Computed values

formula & system & method & remark & result \\
\hline
Hf0.5Zr0.5O2:In,Ta (12.5 and 12.5 cat%, respectively) in the monoclinic P21/c phase & unstressed, disorder represented by a single Hf12Zr12In4Ta4O64 quasirandom cell & r²SCAN+rVV10 & - & Born effective charge Z* of In (average) 3.64 e; Born effective charge Z* of Hf (average) 5.21 e; Born effective charge Z* of Zr (average) 5.27 e; Born effective charge Z* of Ta (average) 6.23 e; Born effective charge Z* of O (average) -2.58 e \\
ZrO2:In,Nb (12.5 and 12.5 cat%, respectively) in the monoclinic P21/c phase & unstressed, disorder represented by a single Zr24In4Nb4O64 quasirandom cell & r²SCAN+rVV10 & - & Born effective charge Z* of In (average) 3.67 e; Born effective charge Z* of Zr (average) 5.34 e; Born effective charge Z* of Nb (average) 6.27 e; Born effective charge Z* of O (average) -2.62 e \\
tetragonal (P42/nmc) Hf0.5Zr0.5O2:In with In at a cation-site fraction of 12.5% and compensating V_O at an O-site fraction of 3.12% & unstressed, disorder represented by a single Hf14Zr14In4O62 quasirandom cell & r²SCAN+rVV10 & the cell is held, and may deform if free & Born effective charge Z* of In (average) 3.56 e; Born effective charge Z* of Hf (average) 5.25 e; Born effective charge Z* of Zr (average) 5.35 e; Born effective charge Z* of O (average) -2.62 e \\
In- and Ta-codoped o-Hf0.5Zr0.5O2 (Pca2₁), In at 6.25% and Ta at 6.25% of the cation sublattice & unstressed, disorder represented by a single Hf14Zr14In2Ta2O64 quasirandom cell & r²SCAN+rVV10 & - & Born effective charge Z* of In (average) 3.68 e; Born effective charge Z* of Hf (average) 5.25 e; Born effective charge Z* of Zr (average) 5.34 e; Born effective charge Z* of Ta (average) 6.23 e; Born effective charge Z* of O (average) -2.63 e \\
In/Ta co-doped tetragonal ZrO2 (P42/nmc) with 12.5% In and 12.5% Ta on the cation sites & unstressed, disorder represented by a single Zr24In4Ta4O64 quasirandom cell & r²SCAN+rVV10 & - & Born effective charge Z* of In (average) 3.64 e; Born effective charge Z* of Zr (average) 5.43 e; Born effective charge Z* of Ta (average) 6.18 e; Born effective charge Z* of O (average) -2.65 e \\
tetragonal (P42/nmc) ZrO2:In with In at a cation-site fraction of 6.25% and compensating V_O at an O-site fraction of 1.56% & in-plane lattice fixed to the polar phase's (001) plane at 0% biaxial strain, most stable orientation of this phase, one Zr30In2O63 special quasirandom structure & r²SCAN+rVV10 & - & Born effective charge Z* of In (average) 3.63 e; Born effective charge Z* of Zr (average) 5.39 e; Born effective charge Z* of O (average) -2.68 e \\
In- and Ta-codoped o-Hf0.5Zr0.5O2 (Pca2₁), In at 3.12% and Ta at 3.12% of the cation sublattice & unstressed, disorder represented by a single Hf15Zr15InTaO64 quasirandom cell & r²SCAN+rVV10 & - & Born effective charge Z* of In (average) 3.70 e; Born effective charge Z* of Hf (average) 5.25 e; Born effective charge Z* of Zr (average) 5.33 e; Born effective charge Z* of Ta (average) 6.25 e; Born effective charge Z* of O (average) -2.64 e \\